Computed values

As₂Ba₂Hg (space group Cmc2₁)
functional: r2SCAN+rVV10
calculated energy gap: 0.35 eV

orthorhombic CaGe₂O₅
functional: r²SCAN
remark: without LO-TO splitting
highest Γ-point phonon frequency: 793 cm-1

FH₃Li₄ (space group P3m1)
functional: r²SCAN
ion-clamped dielectric constant (r²SCAN): 2.65

InNaS₂ (space group R3̄m)
functional: r2SCAN, Reuss's bound at 300 K
BR (300 K, r2SCAN): 48 GPa